First-principles data

We ran r2SCAN+U on NpNiBaO<sub>6</sub> [C2] and found that its d<sub>NN</sub>(Ni–O) is 1.89 Å, its d<sub>NN</sub>(Np–O) is 1.95 Å and its d<sub>NN</sub>(Ba–O) is 2.65 Å.
We ran r²SCAN on Pt<sub>3</sub>MgB [C2] and found that its d<sub>NN</sub>(Pt–B) is 2.06 Å, its d<sub>NN</sub>(Mg–B) is 2.62 Å and its d<sub>NN</sub>(Mg–Pt) is 2.67 Å.
We ran r²SCAN on Pd<sub>20</sub>Ca<sub>3</sub>Si<sub>6</sub> [Fm-3m] and found that its d<sub>NN</sub>(Pd–Si) is 2.41 Å and its d<sub>NN</sub>(Ca–Pd) is 2.85 Å.
When Rb2NaUS4 [P2/m] is calculated with r2SCAN+rVV10, the d<sub>NN</sub>(U–S) is 2.53 Å, the d<sub>NN</sub>(Na–S) is 2.86 Å and the d<sub>NN</sub>(Rb–S) is 3.21 Å.
When Pd<sub>5</sub>SbAs [P4/mmm] is calculated with r²SCAN, the d<sub>NN</sub>(Pd–As) is 2.51 Å and the d<sub>NN</sub>(Pd–Sb) is 2.86 Å.
When In [Cmcm] is calculated with r²SCAN, the first-neighbor distance r(In–In) is 3.17 Å.
When SnU<sub>3</sub>Na<sub>3</sub>S<sub>8</sub> [R-3m] is calculated with r²SCAN, the d<sub>NN</sub>(U–S) is 2.73 Å, the d<sub>NN</sub>(Sn–S) is 2.84 Å and the d<sub>NN</sub>(Na–S) is 2.93 Å.
When sodium uranyl tricarbonate (Na<sub>4</sub>UO<sub>2</sub>(CO<sub>3</sub>)<sub>3</sub>) [Cc] is calculated with r²SCAN, the d<sub>NN</sub>(C–O) is 1.25 Å, the d<sub>NN</sub>(U–O) is 1.83 Å and the d<sub>NN</sub>(Na–O) is 2.31 Å.
When Ag<sub>2</sub>Mg<sub>2</sub>Y [P-3m1] is calculated with r²SCAN, the d<sub>NN</sub>(Mg–Ag) is 2.70 Å and the d<sub>NN</sub>(Y–Ag) is 2.95 Å.
We ran r2SCAN+U+rVV10 on RbScTiBr6 [C2/c] and found that its d<sub>NN</sub>(Sc–Br) is 2.65 Å, its d<sub>NN</sub>(Ti–Br) is 2.70 Å and its d<sub>NN</sub>(Rb–Br) is 3.36 Å.
When C12H16O3 [P21] is calculated with r2SCAN+rVV10, the d<sub>NN</sub>(H–O) is 0.98 Å, the d<sub>NN</sub>(C–H) is 1.08 Å, the d<sub>NN</sub>(C–O) is 1.22 Å and the first-neighbor distance r(C–C) is 1.39 Å.
When Sc<sub>4</sub>BaO<sub>6</sub> [Cmcm] is calculated with r²SCAN, the d<sub>NN</sub>(Sc–O) is 2.04 Å and the d<sub>NN</sub>(Ba–O) is 2.62 Å.
When CoMn<sub>5</sub>Ta<sub>6</sub> [Immm] is calculated with r²SCAN, the d<sub>NN</sub>(Ta–Mn) is 2.63 Å and the d<sub>NN</sub>(Ta–Co) is 2.65 Å.
We ran r²SCAN on Ti<sub>2</sub>ZrMg [P4mm] and found that its first-neighbor distance r(Ti–Ti) is 2.84 Å, its first-neighbor distance r(Mg–Mg) is 2.95 Å and its first-neighbor distance r(Zr–Zr) is 2.95 Å.
When TiV6Al [Amm2] is calculated with r²SCAN, the first-neighbor distance r(V–V) is 2.57 Å, the d<sub>NN</sub>(V–Al) is 2.66 Å and the d<sub>NN</sub>(Ti–V) is 2.67 Å.
We ran r²SCAN on Ag<sub>4</sub>Mg<sub>3</sub> [I4/mmm] and found that its d<sub>NN</sub>(Mg–Ag) is 2.83 Å.
We ran r2SCAN+U on PbCd2NpO6 [R3] and found that its d<sub>NN</sub>(Np–O) is 2.08 Å, its d<sub>NN</sub>(Cd–O) is 2.23 Å and its d<sub>NN</sub>(Pb–O) is 2.39 Å.
When ScZn [Pnma] is calculated with r²SCAN, the d<sub>NN</sub>(Sc–Zn) is 2.71 Å and the first-neighbor distance r(Zn–Zn) is 2.72 Å.
When MnLuFrSe<sub>3</sub> [Cmcm] is calculated with r2SCAN+rVV10, the d<sub>NN</sub>(Mn–Se) is 2.48 Å, the d<sub>NN</sub>(Lu–Se) is 2.82 Å and the d<sub>NN</sub>(Fr–Se) is 3.68 Å.
We ran r²SCAN on NbInEuBaO<sub>6</sub> [F-43m] and found that its d<sub>NN</sub>(Nb–O) is 1.98 Å, its d<sub>NN</sub>(In–O) is 2.14 Å, its d<sub>NN</sub>(Ba–O) is 2.91 Å and its d<sub>NN</sub>(Eu–O) is 2.91 Å.
We ran r²SCAN on In<sub>3</sub>Ca<sub>4</sub>Si [Pmm2] and found that its d<sub>NN</sub>(In–Si) is 2.78 Å, its first-neighbor distance r(In–In) is 2.91 Å, its d<sub>NN</sub>(Ca–Si) is 3.15 Å and its d<sub>NN</sub>(Ca–In) is 3.24 Å.
We ran r²SCAN on Zn<sub>9</sub>PdRu<sub>2</sub> [P4/mmm] and found that its d<sub>NN</sub>(Ru–Zn) is 2.64 Å, its first-neighbor distance r(Zn–Zn) is 2.64 Å and its d<sub>NN</sub>(Pd–Zn) is 2.66 Å.
We ran r2SCAN+rVV10 on RbKSnSeS2 [P-1] and found that its d<sub>NN</sub>(Sn–S) is 2.34 Å, its d<sub>NN</sub>(Sn–Se) is 2.46 Å, its d<sub>NN</sub>(K–S) is 3.12 Å and its d<sub>NN</sub>(Rb–S) is 3.37 Å.
We ran r²SCAN on ordered Cs<sub>0.25</sub>Na<sub>0.75</sub>Li<sub>3</sub>GeO<sub>4</sub> [I4/m] and found that its d<sub>NN</sub>(Ge–O) is 1.75 Å, its d<sub>NN</sub>(Li–O) is 1.89 Å, its d<sub>NN</sub>(Na–O) is 2.54 Å and its d<sub>NN</sub>(Cs–O) is 2.97 Å.
We ran r²SCAN on UHo<sub>2</sub>O<sub>6</sub> [Immm] and found that its d<sub>NN</sub>(U–O) is 2.15 Å and its d<sub>NN</sub>(Ho–O) is 2.31 Å.
We ran r²SCAN on AgFrF<sub>3</sub> [I4/mcm] and found that its d<sub>NN</sub>(Ag–F) is 2.07 Å and its d<sub>NN</sub>(Fr–F) is 3.18 Å.
We ran r2SCAN+rVV10 on BiAcTl<sub>2</sub>S<sub>4</sub> [P2/m] and found that its d<sub>NN</sub>(Bi–S) is 2.85 Å, its d<sub>NN</sub>(Ac–S) is 2.96 Å and its d<sub>NN</sub>(Tl–S) is 3.19 Å.
We ran r2SCAN+U+rVV10 on FeHF<sub>4</sub> [C2/c] and found that its d<sub>NN</sub>(H–F) is 1.14 Å and its d<sub>NN</sub>(Fe–F) is 1.92 Å.
When La3NiSi3 [C2/m] is calculated with r²SCAN, the d<sub>NN</sub>(Ni–Si) is 2.37 Å, the first-neighbor distance r(Si–Si) is 2.46 Å and the d<sub>NN</sub>(La–Si) is 3.02 Å.
When ScCuSe<sub>2</sub> [P2/m] is calculated with r²SCAN, the d<sub>NN</sub>(Cu–Se) is 2.41 Å and the d<sub>NN</sub>(Sc–Se) is 2.69 Å.
When Ta2Ge [Pnma] is calculated with r²SCAN, the d<sub>NN</sub>(Ta–Ge) is 2.58 Å.
We ran r²SCAN on ZnNiSc<sub>3</sub> [Cmcm] and found that its d<sub>NN</sub>(Sc–Ni) is 2.78 Å and its d<sub>NN</sub>(Sc–Zn) is 2.79 Å.